Computed values

At the DFT-PBEsol level, GaPt8Lu2Sb in R3m, rhombohedral (under an applied pressure of 10 GPa) shows a lattice constant a of 5.206 Å, a lattice constant c of 25.64 Å, a density of 17.40 g/cm³, a mean distance to the nearest neighbour of 2.701 Å, a shortest distance from Ga to its first shell of neighbours of 2.789 Å and a longest distance from Ga to its first shell of neighbours of 2.789 Å.
According to DFT-PBE, Ni3Pd2RuFe2 in Pmm2, orthorhombic (biaxial ε_∥ = -1.5%, (010) plane) has a lattice constant a of 3.672 Å, a lattice constant b of 3.867 Å, a lattice constant c of 7.095 Å, a density of 9.916 g/cm³, a mean distance to the nearest neighbour of 2.495 Å and a shortest distance from Ni to its first shell of neighbours of 2.435 Å.
According to DFT (LDA), ordered In0.5Ga0.5P0.5As0.5 in R3m, rhombohedral (biaxial ε_∥ = +1.2%, (0001) plane) has a lattice constant a of 4.083 Å, a lattice constant c of 19.84 Å, a density of 5.053 g/cm³, a mean distance to the nearest neighbour of 2.456 Å, a shortest distance from In to its first shell of neighbours of 2.526 Å and a longest distance from In to its first shell of neighbours of 2.556 Å.
At the DFT-PBEsol level, ordered ScGa0.5Al0.5S3 in R3, rhombohedral (uniaxially strained by +2% along [0001]) shows a lattice constant a of 6.258 Å, a lattice constant c of 17.12 Å, a density of 3.251 g/cm³, a mean distance to the nearest neighbour of 2.411 Å, a shortest distance from Ga to its first shell of neighbours of 2.382 Å and a longest distance from Ga to its first shell of neighbours of 2.649 Å.